Computed values

Calculations on Cs2TiF7 in C2/c with DFT-r2SCAN yield a shortest Ti–F bond length of 1.87 Å and a shortest Cs–F bond length of 2.94 Å.

Calculations on YNiSiN in P4/nmm with DFT-r2SCAN yield a shortest Si–N bond length of 1.76 Å, a shortest Ni–Si bond length of 2.24 Å and a shortest Y–N bond length of 2.29 Å.

With DFT-r2SCAN, we obtain for YFe2GeP in I4mm a shortest Fe–P bond length of 2.34 Å, a shortest Fe–Ge bond length of 2.43 Å and a shortest Y–P bond length of 2.98 Å.

Calculations on Sr2CuAgP2 in P-6m2 with DFT-r2SCAN yield a shortest Ag–P bond length of 2.47 Å, a shortest Cu–P bond length of 2.47 Å and a shortest Sr–P bond length of 3.22 Å.

Calculations on MnCoRh4Ga2 in P4/mmm with DFT-r2SCAN yield a shortest Co–Rh bond length of 2.58 Å, a shortest Rh–Ga bond length of 2.58 Å and a shortest Mn–Rh bond length of 2.61 Å.

Calculations on monoclinic sodium yttrium chloride with r2SCAN+rVV10 yield a shortest Y–Cl bond length of 2.62 Å and a shortest Na–Cl bond length of 2.69 Å.

Calculations on C3H4BN2Cl3 in P-1 with r2SCAN+rVV10 yield a shortest H–N bond length of 1.02 Å, a shortest C–H bond length of 1.07 Å, a shortest C–N bond length of 1.33 Å, a shortest B–N bond length of 1.54 Å and a shortest B–Cl bond length of 1.85 Å.

With DFT-r2SCAN, we obtain for Fe5NiPt4 in Pmmm a shortest Fe–Fe distance of 2.42 Å, a shortest Fe–Ni bond length of 2.58 Å, a shortest Ni–Pt bond length of 2.58 Å and a shortest Fe–Pt bond length of 2.67 Å.

Calculations on YCu3Co4O12 in Im-3 with r2SCAN+U yield a shortest Cu–O bond length of 1.85 Å, a shortest Co–O bond length of 1.89 Å and a shortest Y–O bond length of 2.48 Å.

Calculations on Ca3Ni4Al4 in I-43m with DFT-r2SCAN yield a shortest Ni–Al bond length of 2.34 Å and a shortest Ca–Al bond length of 3.03 Å.

Calculations on TlCu2Br3 in Cmcm with r2SCAN+rVV10 yield a shortest Cu–Br bond length of 2.40 Å and a shortest Tl–Br bond length of 3.37 Å.

With r2SCAN+rVV10, we obtain for Cs2AgCl5 in I4mm a shortest Ag–Cl bond length of 2.35 Å and a shortest Cs–Cl bond length of 3.53 Å.

Calculations on Nb4WMn5 in P4/mmm with DFT-r2SCAN yield a shortest W–Mn bond length of 2.59 Å and a shortest Nb–Mn bond length of 2.62 Å.

With r2SCAN+rVV10, we obtain for Ba3InP in C2/m a shortest In–In distance of 2.90 Å and a shortest Ba–P bond length of 3.06 Å.

With DFT-r2SCAN, we obtain for LaYNpO6 in P-31c a shortest Np–O bond length of 2.07 Å, a shortest Y–O bond length of 2.26 Å and a shortest La–O bond length of 2.47 Å.

With DFT-r2SCAN, we obtain for CaSc2Pt2 in I4/mmm a shortest Pt–Pt distance of 2.65 Å, a shortest Sc–Pt bond length of 2.70 Å and a shortest Ca–Pt bond length of 3.39 Å.

Calculations on aurous iodide in Cmme with r2SCAN+rVV10 yield a shortest Au–I bond length of 2.63 Å.

Calculations on YCuTeS in R-3m with DFT-r2SCAN yield a shortest Cu–Te bond length of 2.62 Å and a shortest Y–S bond length of 2.66 Å.

Calculations on RbTlCuBr6 in P1 with r2SCAN+rVV10 yield a shortest Cu–Br bond length of 2.44 Å, a shortest Tl–Br bond length of 2.62 Å and a shortest Rb–Br bond length of 3.34 Å.

Calculations on Mg8Rh2Ag in C2/m with DFT-r2SCAN yield a shortest Mg–Rh bond length of 2.67 Å and a shortest Mg–Ag bond length of 2.82 Å.

Calculations on SmPtSi in I4_1md with DFT-r2SCAN yield a shortest Pt–Si bond length of 2.39 Å and a shortest Sm–Pt bond length of 3.13 Å.

Calculations on BiCuCr2O8 in I-4m2 with r2SCAN+U yield a shortest Cr–O bond length of 1.64 Å, a shortest Cu–O bond length of 2.26 Å and a shortest Bi–O bond length of 2.29 Å.

Calculations on SrCu in Pnma with DFT-r2SCAN yield a shortest Cu–Cu distance of 2.48 Å and a shortest Sr–Cu bond length of 3.13 Å.

Calculations on SrLaCuTe3 in Cmcm with r2SCAN+rVV10 yield a shortest Cu–Te bond length of 2.64 Å, a shortest La–Te bond length of 3.17 Å and a shortest Sr–Te bond length of 3.34 Å.